the gas-phase protolysis Pt(CH3)F(CO)2 + HF → PtF2(CO)2 + CH4; ωB97X-D3(BJ); new Pt–F bond length in the first product: 1.92 angstrom; Mayer bond order of the new Pt-F bond in the first product: 0.69; first product's Hirshfeld charge on platinum: 0.44 e; length of the new hydrogen–carbon bond in the second reaction product: 1.10 angstrom; Mayer bond order of the second product's new hydrogen–carbon bond: 1.00